formula; symmetry; case; theory; binding energy of a single interstitial Ni atom [eV]; relaxation volume of one Ni interstitial [Å³]; change in total magnetic moment of the cell on adding one Ni atom [μ_B]
orthorhombic Ta3CAs; Cmcm; Ni_i; r2SCAN meta-GGA; -2.67; 20.4; 0.00
tetragonal Ta3RuC3; P4/mmm; Ni_i; r2SCAN meta-GGA; -3.42; 11.4; 0.00